First-principles data

Ce4PaS10 (cerium protactinium sulfide) (space group I4/m) | r2SCAN | shortest Pa–S distance 2.78 Å | shortest Ce–S distance 2.83 Å
YAcCu2Ge2 (yttrium actinium copper germanide) (space group P-3m1) | r2SCAN | shortest Cu–Ge distance 2.48 Å | shortest Y–Cu distance 3.02 Å | shortest Ac–Ge distance 3.32 Å
RbLu(CO3)2 (space group C2/c) | r2SCAN | shortest C–O distance 1.26 Å | shortest Lu–O distance 2.25 Å | shortest Rb–O distance 2.85 Å
FrMgBr3 (space group P63/mmc) | r2SCAN+rVV10 | shortest Mg–Br distance 2.67 Å | shortest Fr–Br distance 3.82 Å
CaFeAl9 intermetallic (space group P6_3/mmc) | r2SCAN | shortest Fe–Al distance 2.43 Å | shortest Ca–Al distance 3.26 Å
Mn3O(PO4)3 (space group P2_1/m) | r2SCAN+U | shortest P–O distance 1.50 Å | shortest Mn–O distance 1.85 Å
CsH2F (space group Pmmn) | r2SCAN+rVV10 | smallest hydrogen–hydrogen separation d_min 0.74 Å | shortest Cs–F distance 2.91 Å
NiPtGa (space group Pnma) | r2SCAN | shortest Ni–Ga distance 2.43 Å | shortest Pt–Ga distance 2.56 Å
LaPd4CuIn2 intermetallic (space group R-3m) | r2SCAN | shortest Pd–Cu distance 2.57 Å | shortest Pd–In distance 2.68 Å | shortest La–Pd distance 3.16 Å
KTlS4 (potassium thallium sulfide) (space group P1) | r2SCAN+rVV10 | smallest sulfur–sulfur separation d_min 2.05 Å | shortest Tl–S distance 3.15 Å | shortest K–S distance 3.25 Å
NiPd3Pt12 intermetallic (space group P4/mmm) | r2SCAN | shortest Ni–Pt distance 2.70 Å | smallest platinum–platinum separation d_min 2.70 Å | shortest Pd–Pt distance 2.76 Å
SrAg2GeSe2S2 (space group C2) | r2SCAN | shortest Ge–S distance 2.22 Å | shortest Ge–Se distance 2.36 Å | shortest Ag–S distance 2.49 Å | shortest Sr–S distance 3.22 Å